Q: What does HSE06 give for TiTaSi2P2 in P4mm?
A: The electronic DOS in a window of about ±0.2 eV centered on the Fermi energy is 0.190 states/eV per atom.

Q: What does r2SCAN give for cadmium tin telluride (Cd4SnTe5) in I4/mmm?
A: The mean atomic volume is 28.8 Å3/atom.